DFT results

| Crystal | Case | Method | Remark | Result |
|---|---|---|---|---|
| H interstitial close to the Si(111)/Si3N4 interface | bonded to 1 Si (charge +1) or 1 Si (charge -1), 2.4 Å into Si from interface 2 | DFT-HSE06 | one site in one model; one charge is only metastable; this method missed its lab check | thermodynamic charge-state transition energy (+1/-1) measured from the valence band top of amorphous Si3N4 2.71 eV; energy from the +1/-1 transition level up to the amorphous Si3N4 CBM 1.74 eV |
| N interstitial defect near the interface between SiO2 and the underlying Si3N4 | 1.2 Å inside a-SiO2 from interface 1, coordinated by 1 N (q = +3) or 3 Si (q = -3) | TASK | one site in one model; the defect moves or rebonds away from this site; its depth differs with its charge; the same calculation in HSE06 missed its lab check | thermodynamic charge-state transition energy (+1/0) measured from the valence band top of amorphous Si3N4 0.15 eV; thermodynamic charge-state transition energy (0/-1) measured from the valence band top of amorphous Si3N4 0.98 eV |